Q: What does r2SCAN give for Zn2SSe (I-42d, tetragonal) (under biaxial strain of +1% in the (110) plane)?
A: The ΔE vs. the undeformed cell is 1.777 meV/atom and the average in-plane stress (σxx + σyy)/2 (tensile > 0) is 1.339 GPa.

Q: What does PBEsol give for CsAgF5 (C2/m)?
A: The formation energy from the elements is -1.55 eV/atom.

Task: estimate the HSE06 result for Ga2BP3 (P3m1, trigonal) (-2.4% axial strain in the [0001] direction).
Answer: theoretical bandgap energy 1.61 eV

Task: estimate the PET-OMAD-S (machine-learned potential) result for CaAu2In intermetallic (Fm-3m, cubic).
Answer: formation energy from the elements -0.58 eV/atom

Task: estimate the PBEsol result for aluminum nitride (strained +1.5% in shear between [1-100] and [11-20]).
Answer: ΔE vs. the undeformed cell 0.891 meV/atom and shear stress σs 1.820 GPa

Task: estimate the sX-LDA result for Ge6SiO8 (F-43m, cubic).
Answer: theoretical Eg (direct) 3.234 eV

Task: estimate the r2SCAN result for Ag2Al2Se3Te (C2, monoclinic) (ε_biax = -3% in the (001) plane, all other strains zero).
Answer: relative permittivity εr (electronic contribution, averaged over directions) 6.600 and static refractive index n(0) averaged over directions 2.569

Q: What does r2SCAN give for Cs2AgAuTiS4 (C222, orthorhombic)?
A: The d_max from Ag to its first coordination shell is 2.565 Å.

Q: What does r2SCAN give for LaSbS2F2 (Pmn21, orthorhombic) (under biaxial strain of +2.25% in the (001) plane)?
A: The minimum optical phonon frequency ω_min at the Γ point (imaginary modes negative) is -85.35 cm-1, the relative permittivity εr (electronic contribution, averaged over directions) is 5.696 and the static refractive index n(0) averaged over directions is 2.387.

Task: estimate the r2SCAN result for CsBa2O6At (R-3, rhombohedral).
Answer: formation energy from the elements -1.76 eV/atom

Task: estimate the CHGNet 0.3.0 (machine-learned potential) result for Pt8NiPd intermetallic (P4/m, tetragonal) (under biaxial strain of +1.6% in the (001) plane) (remark: without LO-TO splitting).
Answer: highest Γ-point phonon frequency 164 cm-1

Q: What does PET-MAD-S 1.6 (machine-learned potential) give for LaCuAs (lanthanum copper arsenide) (P63/mmc, hexagonal) (with the lattice vectors of LaAgAs)?
A: The minimum optical phonon frequency ω_min at the Γ point (imaginary modes negative) is 64.78 cm-1.

Q: What does r2SCAN give for NiAuIn2 intermetallic (R3m, rhombohedral) (with the lattice vectors of NiAuAg2) (remark: without LO-TO splitting)?
A: The highest Γ-point phonon frequency is 276 cm-1.

Task: estimate the vdW-DF-C09 result for AlGaN2 (R3m) (+0.8% biaxial strain in the (0001) plane).
Answer: theoretical Eg (direct) 2.489 eV

Task: estimate the r2SCAN result for CuLa2N2 (copper lanthanum nitride) (I4/mmm, tetragonal).
Answer: formation energy from the elements -1.17 eV/atom

Task: estimate the evGW@r²SCAN result for PtTeI2 (P21/m).
Answer: theoretical bandgap energy 1.46 eV

Q: What does r²SCAN+D3(BJ)-ATM give for Ag2Rh5 intermetallic (I4/mmm, tetragonal)?
A: The cell volume per atom is 14.6 Å³ per atom.

Task: estimate the optB88-vdW result for Mg2In intermetallic (P-62m, hexagonal) (remark: doubtful: it includes the strain energy of another functional's geometry).
Answer: formation energy from the elements -0.10 eV/atom

Task: estimate the PBEsol result for LaY2Au2Zn intermetallic (I4mm, tetragonal).
Answer: cell volume per atom 23.3 Å³ per atom

Task: estimate the PBEsol result for TiHfMoSi6 (P2).
Answer: minimum optical phonon frequency ω_min at the Γ point (imaginary modes negative) 112.7 cm-1, electron-phonon coupling constant λ 0.224 and electron MFP at 300 K 14.16 nm

Task: estimate the PET-OMAD-S (machine-learned potential) result for MgBi2 intermetallic (I4122, tetragonal) (remark: without LO-TO splitting).
Answer: highest Γ-point phonon frequency 234 cm-1

Q: What does PET-OMAD-S (machine-learned potential) give for ZrVGa intermetallic (P4/nmm, tetragonal) (remark: without LO-TO splitting)?
A: The highest Γ-point phonon frequency is 269 cm-1.

Q: What does PBEsol+U give for CaSb2TiO6 (R3, rhombohedral)?
A: The directionally averaged hole effective mass (harmonic mean) is 3.389 m₀.

Task: estimate the LDA result for Ba2HFI2 (P-4m2) (+1.6% uniaxial strain along [110]).
Answer: cell volume per atom 26.5 Å³ per atom